DFT results

Within DFT-LDA, CdHg4Se5 in I-4 is found to have a shear modulus (VRH average) of 14.60 GPa, an isotropic Young's modulus in the Voigt–Reuss–Hill (VRH) scheme of 40.94 GPa, a C11 of 85.43 GPa, a C12 of 59.42 GPa, a C13 of 64.56 GPa and a C33 of 78.27 GPa.

Ta8Si in I4/mmm was studied in MACE-MPA-0 (machine-learned potential) (remark: doubtful: the cell is unstable against strain in DFT), where its shear modulus (VRH average) equals 45.21 GPa, its isotropic Young's modulus in the Voigt–Reuss–Hill (VRH) scheme equals 126.6 GPa, its C11 equals 254.4 GPa, its C12 equals 223.1 GPa, its C13 equals 169.1 GPa and its C33 equals 267.8 GPa.

Within MACE-MPA-0 (machine-learned potential), Pd3Mn2Fe2 in R3m (remark: not the ground state) is found to have a shear modulus (VRH average) of 46.61 GPa, an isotropic Young's modulus in the Voigt–Reuss–Hill (VRH) scheme of 122.7 GPa, a C11 of 190.7 GPa, a C12 of 72.63 GPa, a C13 of 60.50 GPa and a C33 of 234.3 GPa.

Within PET-OMat-S (machine-learned potential), WTaSiGe3 in C2 is found to have a shear modulus (VRH average) of 88.36 GPa, an isotropic Young's modulus in the Voigt–Reuss–Hill (VRH) scheme of 225.1 GPa, a ν (Hill average) of 0.274, a speed of sound (longitudinal, polycrystalline) of 5.104 km/s, an aggregate shear-wave velocity VS of 2.850 km/s and an elastic Debye temperature θD of 378.6 K.

Within MACE-MPA-0 (machine-learned potential), GaNa2I3 in C2/m (ordered C2/m structure) is found to have a shear modulus (VRH average) of 7.68 GPa, an isotropic Young's modulus in the Voigt–Reuss–Hill (VRH) scheme of 19.88 GPa, a maximum phonon frequency at Γ (simulation cell) of 137.8 cm⁻¹, a ΔE vs. Immm order of 0.172 meV/atom, a ν (Hill average) of 0.295 and a speed of sound (longitudinal, polycrystalline) of 2.625 km/s.

Within DFT (PBEsol), ZrTh2O6 in P-3m1 is found to have a shear modulus (VRH average) of 96.32 GPa, an isotropic Young's modulus in the Voigt–Reuss–Hill (VRH) scheme of 250.8 GPa, a C11 of 329.1 GPa, a C12 of 147.8 GPa and a C13 of 159.0 GPa.

Cd2Au3PdCa2 in P3m1 (with the lattice vectors of Ca2PdAu3In2) was studied in MACE-MPA-0 (machine-learned potential), where its shear modulus (VRH average) equals 20.50 GPa, its isotropic Young's modulus in the Voigt–Reuss–Hill (VRH) scheme equals 54.80 GPa, its C11 equals 92.03 GPa, its C12 equals 56.49 GPa, its C13 equals 34.46 GPa and its C33 equals 77.01 GPa.

Within PET-OMat-S (machine-learned potential), VHfTi2N4 in R3m is found to have a shear modulus (VRH average) of 145.4 GPa, an isotropic Young's modulus in the Voigt–Reuss–Hill (VRH) scheme of 365.4 GPa, a C11 of 426.4 GPa, a C12 of 141.6 GPa, a C13 of 175.0 GPa and a C33 of 418.3 GPa.

Within DFT (PBEsol), Al2MgGeN4 in I-42m is found to have a shear modulus (VRH average) of 97.56 GPa, an isotropic Young's modulus in the Voigt–Reuss–Hill (VRH) scheme of 248.3 GPa, a C11 of 263.4 GPa, a C12 of 132.4 GPa and a C13 of 152.6 GPa.

Within PET-MAD-S 1.6 (machine-learned potential), Mg2Sn2P3As in C2 is found to have a shear modulus (VRH average) of 24.63 GPa, an isotropic Young's modulus in the Voigt–Reuss–Hill (VRH) scheme of 64.53 GPa, a ν (Hill average) of 0.310, a speed of sound (longitudinal, polycrystalline) of 4.951 km/s, an aggregate shear-wave velocity VS of 2.598 km/s and an elastic Debye temperature θD of 292.7 K.

Within PET-OMat-S (machine-learned potential), MnFe3Si4 in R3 is found to have a shear modulus (VRH average) of 138.8 GPa, an isotropic Young's modulus in the Voigt–Reuss–Hill (VRH) scheme of 342.1 GPa, a C11 of 412.1 GPa, a C12 of 122.3 GPa, a C13 of 111.3 GPa and a C33 of 401.0 GPa.

Within MACE-MPA-0 (machine-learned potential), NiSn2 in I4/mcm is found to have a shear modulus (VRH average) of 32.91 GPa, an isotropic Young's modulus in the Voigt–Reuss–Hill (VRH) scheme of 88.13 GPa, a C11 of 155.9 GPa, a C12 of 61.96 GPa, a C13 of 63.74 GPa and a C33 of 132.0 GPa.

Rh6Zr7 in R-3m was studied in MACE-MPA-0 (machine-learned potential), where its shear modulus (VRH average) equals 54.91 GPa, its isotropic Young's modulus in the Voigt–Reuss–Hill (VRH) scheme equals 147.1 GPa, its C11 equals 251.6 GPa, its C12 equals 98.48 GPa, its C13 equals 106.9 GPa and its C33 equals 244.2 GPa.

Within PET-OMAD-S+D3(BJ) (machine-learned potential), ordered AlSb0.875As0.125 in Fmm2 is found to have a shear modulus (VRH average) of 28.94 GPa, an isotropic Young's modulus in the Voigt–Reuss–Hill (VRH) scheme of 74.13 GPa, a ν (Hill average) of 0.281, a hardness (Vickers, empirical estimate) of 4.369 GPa, a speed of sound (longitudinal, polycrystalline) of 4.681 km/s and an aggregate shear-wave velocity VS of 2.584 km/s.

TiScGeN in P-3m1 was studied in PET-MAD-S 1.6 (machine-learned potential), where its shear modulus (VRH average) equals 101.7 GPa, its isotropic Young's modulus in the Voigt–Reuss–Hill (VRH) scheme equals 244.9 GPa, its C11 equals 241.2 GPa, its C12 equals 71.25 GPa, its C13 equals 85.28 GPa and its C33 equals 279.7 GPa.

Within PET-OMAD-S (machine-learned potential), Ti4Mg2CN in P-3m1 is found to have a shear modulus (VRH average) of 59.06 GPa, an isotropic Young's modulus in the Voigt–Reuss–Hill (VRH) scheme of 146.5 GPa, a C11 of 219.0 GPa, a C12 of 61.28 GPa, a C13 of 35.25 GPa and a C33 of 160.4 GPa.